Computed values

| crystal | symmetry | system | method | remark | A_iso(¹¹¹Cd) [MHz] | b(¹¹¹Cd) [A∥ = a + 2b] [MHz] |
|---|---|---|---|---|---|---|
| diamond-cubic germanium | Fd-3m, No. 227 | substitutional Cd (CdGe), at the measured lattice, charge 0, spin 1, about C3v symmetry, nucleus: Cd with 4 Ge at 2.51 to 2.57 Å, part of the defect, 2.57 Å from the atom with the most spin | HSE | probably depends on the cell's size; sensitive to the k-mesh; rough, as it's sensitive to the k-mesh; the isotropic part lacks core polarization | 98.4 | 24.7 |
| hexagonal gallium nitride | - | Cd–Ge complex (CdGa–GeGa), charge +1, spin 1/2, about C1 symmetry, nucleus: Cd with 4 N at 2.13 to 2.27 Å, part of the defect, 2.27 Å from the atom with the most spin | r2SCAN on HSE06 geometries | the isotropic part lacks core polarization | 277 | -33.7 |